- SiH2Cl2 adsorbed on bare Ge(111), with adatoms and rest atoms (2×2), coverage 0.60 per nm², reacted: split into SiH2Cl (on Ge) and Cl (on Ge), 1 Si-Cl bond opened: RPBE-D3//r²SCAN+rVV10 (remark: the same calculation in r2SCAN+rVV10 missed its lab check; other products may be lower) reactive adsorption energy from the gas (negative if exothermic) -0.95 eV
- TSA adsorbed on bare Pd(111), coverage 0.95 per nm², reacted: split into Si3NH6 (on Pd) and 3 × H (on Pd), 3 Si-H bonds opened: vdW-DF2 (remark: the same calculation in r2SCAN+rVV10 missed its lab check) reactive adsorption energy from the gas (negative if exothermic) -2.36 eV